| compound | symmetry | system | functional | result |
|---|---|---|---|---|
| In2Al2NP3 | Amm2 | -1.5% biaxial strain in the (001) plane | MACE-MPA-0+D3(BJ) (machine-learned potential) | lowest optical phonon at the zone centre (negative if imaginary) 54.41 cm⁻¹ |
| MgHg3SeTe3 | R3m | +1.6% biaxial strain in the (0001) plane | r2SCAN | lowest optical phonon at the zone centre (negative if imaginary) 15.98 cm⁻¹ |
| 1T-hafnium ditelluride | P$\bar{3}$m1, No. 164 | external pressure of 0.5 GPa | HSE06+D3(BJ) | lowest optical phonon at the zone centre (negative if imaginary) 105.8 cm⁻¹ |
| L10 VPt | - | - | PBEsol | lowest optical phonon at the zone centre (negative if imaginary) 175.5 cm⁻¹ |
| WAu$_3$ intermetallic | Pmmm, No. 47 | keeping the WPt$_3$ lattice | PET-OMAD-S (machine-learned potential) | lowest optical phonon at the zone centre (negative if imaginary) 81.03 cm⁻¹ |
| CrFeCoPb intermetallic | F$\bar{4}$3m, No. 216 | keeping the CrFeCoGe lattice | PET-OMat-S (machine-learned potential) | lowest optical phonon at the zone centre (negative if imaginary) 252.6 cm⁻¹ |
| Ge13C | I-4m2 | +2% biaxial strain in the (001) plane | PBEsol | lowest optical phonon at the zone centre (negative if imaginary) 47.93 cm⁻¹ |
| Hf$_4$IrAu intermetallic | P4/mmm, No. 123 | +1% uniaxial deformation along [001] | PET-OMat-S (machine-learned potential) | lowest optical phonon at the zone centre (negative if imaginary) 61.04 cm⁻¹ |
| Ru2Al3 | I4/mmm | +1.12% shear strain between [100] and [001] | PET-MAD-S 1.6 (machine-learned potential) | lowest optical phonon at the zone centre (negative if imaginary) 151.3 cm⁻¹ |
| Rb$_2$KTlCl$_4$ (rubidium potassium thallium chloride) | P2/m, No. 10 | - | N12 | lowest optical phonon at the zone centre (negative if imaginary) -97.94 cm⁻¹; mean electronic relative permittivity 2.594; long-wavelength refractive index (mean over directions) 1.610 |
| Ti$_3$Pt$_2$Si (titanium platinum silicide) | P4/mmm, No. 123 | - | HSEsol | lowest optical phonon at the zone centre (negative if imaginary) 66.65 cm⁻¹ |
| LaPdGa | C2/m | - | SevenNet-l3i5 (machine-learned potential) | lowest optical phonon at the zone centre (negative if imaginary) 60.08 cm⁻¹ |
| LaCuS$_2$ (lanthanum copper sulfide) | P3m1, No. 156 | external pressure of 1 GPa | r2SCAN+D3(BJ) | lowest optical phonon at the zone centre (negative if imaginary) 67.70 cm⁻¹; mean electronic relative permittivity 7.755; long-wavelength refractive index (mean over directions) 2.785; birefringence (extraordinary less ordinary index) -0.001 |
| KLi2Sb | Pmmn | - | PET-OMAD-S+D3(BJ) (machine-learned potential) | lowest optical phonon at the zone centre (negative if imaginary) 83.08 cm⁻¹ |
| NbW$_2$MoB$_4$ (niobium tungsten molybdenum boride) | Amm2, No. 38 | - | PET-MAD-S 1.6 (machine-learned potential) | lowest optical phonon at the zone centre (negative if imaginary) 131.1 cm⁻¹ |
| BaRu$_2$C$_2$ (barium ruthenium carbide) | I4/mmm, No. 139 | keeping the BaFe$_2$C$_2$ lattice | r2SCAN | lowest optical phonon at the zone centre (negative if imaginary) 99.01 cm⁻¹ |